Calculated properties

[r2SCAN+U] Fr2RbVF6 in #166: field gradient Vzz (Fr) = 1.55 ×10²¹ V/m², field gradient's asymmetry (Fr) = 0.00, field gradient Vzz (Rb) = -0.182 ×10²¹ V/m², field gradient's asymmetry (Rb) = 0.02, quadrupole coupling size (Rb) = 0.588 MHz, highest NQR line (Rb) = 0.294 MHz
[r2SCAN+U] CsSrFeF6 in #74: field gradient Vzz (Cs) = 5.24 ×10²¹ V/m², field gradient's asymmetry (Cs) = 0.47, quadrupole coupling size (Cs) = 0.435 MHz, highest NQR line (Cs) = 0.091 MHz, field gradient Vzz (Sr) = 9.23 ×10²¹ V/m², field gradient's asymmetry (Sr) = 0.80
[DFT (r2SCAN)] K2Ru3O8 in #12: field gradient Vzz (K) = -3.01 ×10²¹ V/m², field gradient's asymmetry (K) = 0.23, quadrupole coupling size (K) = 4.39 MHz, highest NQR line (K) = 2.22 MHz
[DFT (r2SCAN)] Mn6AlSi in #123: field gradient Vzz (Al) = -0.61 ×10²¹ V/m², field gradient's asymmetry (Al) = 0.13, quadrupole coupling size (Al) = 2.17 MHz, highest NQR line (Al) = 0.650 MHz, field gradient Vzz (Si) = 0.68 ×10²¹ V/m², field gradient's asymmetry (Si) = 0.42
[r2SCAN+rVV10] LuScS2Cl2 in #25: field gradient Vzz (Lu) = -2.27 ×10²¹ V/m², field gradient's asymmetry (Lu) = 0.45, quadrupole coupling size (Lu) = 191 MHz, highest NQR line (Lu) = 40.2 MHz, field gradient Vzz (Sc) = -1.08 ×10²¹ V/m², field gradient's asymmetry (Sc) = 0.56
[r2SCAN+rVV10] CsTlB2I8 in #148: field gradient Vzz (Cs) = -1.85 ×10²¹ V/m², field gradient's asymmetry (Cs) = 0.00, quadrupole coupling size (Cs) = 0.153 MHz, highest NQR line (Cs) = 0.033 MHz, field gradient Vzz (Tl) = -1.45 ×10²¹ V/m², field gradient's asymmetry (Tl) = 0.00
[r2SCAN+rVV10] CuC4ONH7Cl in #12: field gradient Vzz (N) = -7.32 ×10²¹ V/m², field gradient's asymmetry (N) = 0.03, quadrupole coupling size (N) = 3.62 MHz, highest NQR line (N) = 2.74 MHz, field gradient Vzz (Cu) = -3.86 ×10²¹ V/m², field gradient's asymmetry (Cu) = 0.29
[r2SCAN+rVV10] RaAcCuTe3 in #63: field gradient Vzz (Ac) = -5.05 ×10²¹ V/m², field gradient's asymmetry (Ac) = 0.94
[DFT (r2SCAN)] Ti2PdAl in #123: field gradient Vzz (Ti) = 0.22 ×10²¹ V/m², field gradient's asymmetry (Ti) = 0.14, quadrupole coupling size (Ti) = 1.29 MHz, highest NQR line (Ti) = 0.276 MHz, field gradient Vzz (Pd) = -6.71 ×10²¹ V/m², field gradient's asymmetry (Pd) = 0.00
[r2SCAN+rVV10] C4H5F2NO2 in #14: field gradient Vzz (N) = -8.82 ×10²¹ V/m², field gradient's asymmetry (N) = 0.38, quadrupole coupling size (N) = 4.36 MHz, highest NQR line (N) = 3.69 MHz
[DFT (r2SCAN)] CrRh3As4 in #6: field gradient Vzz (Cr) = -2.08 ×10²¹ V/m², field gradient's asymmetry (Cr) = 0.64, quadrupole coupling size (Cr) = 7.55 MHz, highest NQR line (Cr) = 4.03 MHz
[DFT (r2SCAN)] NaPbGaF6 in P312: field gradient Vzz (Na) = 0.76 ×10²¹ V/m², field gradient's asymmetry (Na) = 0.00, quadrupole coupling size (Na) = 1.91 MHz, highest NQR line (Na) = 0.954 MHz, field gradient Vzz (Pb) = -2.74 ×10²¹ V/m², field gradient's asymmetry (Pb) = 0.00
[DFT (r2SCAN)] CsTl2BiF6 in #14: field gradient Vzz (Bi) = 9.57 ×10²¹ V/m², field gradient's asymmetry (Bi) = 0.82, quadrupole coupling size (Bi) = 97.7 MHz, highest NQR line (Bi) = 15.4 MHz
[r2SCAN+rVV10] CaAgBi in #189: field gradient Vzz (Ca) = 1.01 ×10²¹ V/m², field gradient's asymmetry (Ca) = 0.21, quadrupole coupling size (Ca) = 0.995 MHz, highest NQR line (Ca) = 0.212 MHz, field gradient Vzz (Ag) = 1.61 ×10²¹ V/m², field gradient's asymmetry (Ag) = 0.11
[DFT (r2SCAN)] A15 V3Rh: field gradient Vzz (V) = 1.50 ×10²¹ V/m², field gradient's asymmetry (V) = 0.00, quadrupole coupling size (V) = 1.89 MHz, highest NQR line (V) = 0.405 MHz, field gradient Vzz (Rh) = 0.00 ×10²¹ V/m²
[DFT (r2SCAN)] Ba4La2Ti3Nb2O18 in #166: field gradient Vzz (La) = -9.22 ×10²¹ V/m², field gradient's asymmetry (La) = 0.00, quadrupole coupling size (La) = 45.9 MHz, highest NQR line (La) = 9.84 MHz, field gradient Vzz (Nb) = 9.41 ×10²¹ V/m², field gradient's asymmetry (Nb) = 0.00
[DFT (r2SCAN)] SrYZn2 in #123: field gradient Vzz (Sr) = 5.83 ×10²¹ V/m², field gradient's asymmetry (Sr) = 0.00, quadrupole coupling size (Sr) = 43.0 MHz, highest NQR line (Sr) = 7.16 MHz, field gradient Vzz (Y) = -2.15 ×10²¹ V/m², field gradient's asymmetry (Y) = 0.00
[DFT (r2SCAN)] Ag3BS4 in Pmn21: field gradient Vzz (B) = 0.20 ×10²¹ V/m², field gradient's asymmetry (B) = 0.06, quadrupole coupling size (B) = 0.192 MHz, highest NQR line (B) = 0.096 MHz
[r2SCAN+U] AgNiF3 in #167: field gradient Vzz (Ag) = 4.54 ×10²¹ V/m², field gradient's asymmetry (Ag) = 0.00, field gradient Vzz (Ni) = -0.08 ×10²¹ V/m², field gradient's asymmetry (Ni) = 0.00, quadrupole coupling size (Ni) = 0.315 MHz, highest NQR line (Ni) = 0.157 MHz
[DFT (r2SCAN)] KBe2AsH2 in #63: field gradient Vzz (H) = -0.69 ×10²¹ V/m², field gradient's asymmetry (H) = 0.51, quadrupole coupling size (H) = 0.048 MHz, highest NQR line (H) = 0.042 MHz
[DFT (r2SCAN)] HfRhPdZn in I-4m2: field gradient Vzz (Pd) = 3.83 ×10²¹ V/m², field gradient's asymmetry (Pd) = 0.00, quadrupole coupling size (Pd) = 61.2 MHz, highest NQR line (Pd) = 18.4 MHz, field gradient Vzz (Zn) = -1.70 ×10²¹ V/m², field gradient's asymmetry (Zn) = 0.00
[DFT (r2SCAN)] MgAg4 in #71: field gradient Vzz (Mg) = -0.10 ×10²¹ V/m², field gradient's asymmetry (Mg) = 0.10, quadrupole coupling size (Mg) = 0.469 MHz, highest NQR line (Mg) = 0.140 MHz
[DFT (r2SCAN)] Pd3CuAg in P-1: field gradient Vzz (Cu) = 1.02 ×10²¹ V/m², field gradient's asymmetry (Cu) = 0.15, quadrupole coupling size (Cu) = 5.44 MHz, highest NQR line (Cu) = 2.73 MHz, field gradient Vzz (Ag) = 1.09 ×10²¹ V/m², field gradient's asymmetry (Ag) = 0.63
[DFT (r2SCAN)] Ca3RhGa3 in #12: field gradient Vzz (Rh) = -3.03 ×10²¹ V/m², field gradient's asymmetry (Rh) = 0.15